Calculated properties

Zr₇P₄ [C2/m], r2SCAN structure, axes b < c < a by r2SCAN + Boltzmann transport with a constant relaxation time (remark: this method missed its lab check on Hall coefficients for a constant mean free path; the mean Hall coefficient's sign depends on the scattering that is assumed; so anisotropic that a polycrystal's value can lie far from the mean) => ordinary Hall effect (OHE) coefficient averaged over orientations at 295 K (weak field, negative for electrons) 4.40 ×10⁻¹⁰ m³/C
BaGa₂H₂ [P-3m1], r2SCAN structure by HSE06 + Boltzmann transport with a constant relaxation time (remark: the same calculation in r2SCAN missed its lab check on Hall coefficients for a constant mean free path; its Fermi surface is small, so slight doping could change this greatly; the mean Hall coefficient's sign depends on the scattering that is assumed) => low-field ordinary Hall constant at 295 K for a field applied along the a direction (positive if hole-like) -89.0 ×10⁻¹⁰ m³/C, weak-field ordinary Hall constant at 295 K for a c-axis field (positive if hole-like) 772 ×10⁻¹⁰ m³/C, ordinary Hall effect (OHE) coefficient averaged over orientations at 295 K (weak field, negative for electrons) 198 ×10⁻¹⁰ m³/C
BaIrIn₂ [Cmcm], r2SCAN structure, axes a < c < b by r2SCAN + spin-orbit coupling + Boltzmann transport with a constant mean free path (remark: the same calculation in r2SCAN missed its lab check; a component's sign depends on the scattering that is assumed; so anisotropic that a polycrystal's value can lie far from the mean) => low-field ordinary Hall constant at 295 K for a field applied along the a direction (positive if hole-like) 2.10 ×10⁻¹⁰ m³/C, ordinary Hall coefficient R0 at 295 K in a weak field parallel to b (negative for electron-like carriers) 2.10 ×10⁻¹⁰ m³/C, weak-field ordinary Hall constant at 295 K for a c-axis field (positive if hole-like) 2.01 ×10⁻¹⁰ m³/C, ordinary Hall effect (OHE) coefficient averaged over orientations at 295 K (weak field, negative for electrons) 2.07 ×10⁻¹⁰ m³/C
HfRuSi [P-62m], r2SCAN structure by r2SCAN + Boltzmann transport with a constant relaxation time (remark: this method missed its lab check on Hall coefficients for a constant mean free path; so anisotropic that a polycrystal's value can lie far from the mean) => low-field ordinary Hall constant at 295 K for a field applied along the a direction (positive if hole-like) -0.543 ×10⁻¹⁰ m³/C, weak-field ordinary Hall constant at 295 K for a c-axis field (positive if hole-like) -9.24 ×10⁻¹⁰ m³/C, ordinary Hall effect (OHE) coefficient averaged over orientations at 295 K (weak field, negative for electrons) -3.44 ×10⁻¹⁰ m³/C